According to r2SCAN, VCo (space group I4$_1$/amd, tetragonal) has a mass density of 7.77 g/cm³, a ΔE vs. competing phases of 182 meV per atom, an atomisation energy per atom of 4.67 eV per atom and a total DOS at the Fermi energy of 1.04 per eV per atom.

At the r2SCAN+rVV10 level, AgInTeSe (space group I2$_1$2$_1$2$_1$, orthorhombic) shows a rigidity modulus of 13 GPa and a Young's modulus E of 35 GPa.

According to r2SCAN+rVV10, beryllium hydroxide (Be(OH)$_2$) (space group P2$_1$2$_1$2$_1$, orthorhombic) has a compression modulus of 60 GPa.

According to diffusion Monte Carlo on cohesion (with LDA's fixed nodes, against r2SCAN+rVV10), (HPOCl3)(AsF6) (space group Pnma) has a DMC correction to the cohesive energy of -0.10 eV per atom.

According to r2SCAN, Fe$_2$Pt (space group Fd$\bar{3}$m, cubic) has a compression modulus of 205 GPa.

According to G0W0 with spin-orbit coupling, C2Te2F6 (space group P21/c) has a calculated energy band gap of 5.01 eV.

At the r2SCAN level, BaAgP (space group P6$_3$/mmc, hexagonal) shows a net spin moment of 0.00 Bohr magnetons per atom.

At the r2SCAN level, Sc$_2$Co$_5$AlB$_2$ (space group P4/mbm, tetragonal) shows a net spin moment of 0.02 Bohr magnetons per atom.

According to r2SCAN, MoFeSi (space group Pnma) has a formation energy of -0.30 eV per atom.

According to r2SCAN+rVV10, SrBi$_2$W$_4$O$_{16}$ (space group C2/c, monoclinic) (remark: with spin-orbit coupling) has a ΔE vs. competing phases of 46 meV per atom.

According to r2SCAN+rVV10, CaSn$_4$Te$_5$ (space group R$\bar{3}$m, rhombohedral) has a compression modulus of 46 GPa.

According to r2SCAN, Hf$_2$TiO$_6$ (space group Pbcn, orthorhombic) has a cell volume per atom of 11.4 Å³ per atom.